Simulation summary

monoclinic AgMoO2(PO4) [P2_1/c, no. 14] was studied in r2SCAN meta-GGA, where its bulk elastic modulus equals 72 GPa.
Within r2SCAN meta-GGA, rhombohedral Y3FeNi8 [R-3m, no. 166] is found to have a bulk elastic modulus of 139 GPa.
orthorhombic ScHf3Co4 [Pmmm, no. 47] was studied in r2SCAN meta-GGA, where its bulk elastic modulus equals 142 GPa.
Within r2SCAN meta-GGA, hexagonal Y3Pd2AgIn3 [P-62m, no. 189] is found to have a bulk elastic modulus of 89 GPa.
Within r2SCAN meta-GGA, orthorhombic LaO(O2) [Cmcm, no. 63] is found to have a bulk elastic modulus of 98 GPa.
Within r2SCAN meta-GGA, La2Rh9B6 [P6/mmm] is found to have a bulk elastic modulus of 211 GPa.
Within r2SCAN+U, BaYCuCoO5 [P4mm] is found to have a bulk elastic modulus of 126 GPa.
monoclinic CuSn2Sb3 [Cc, no. 9] was studied in r2SCAN+rVV10, where its bulk elastic modulus equals 52 GPa.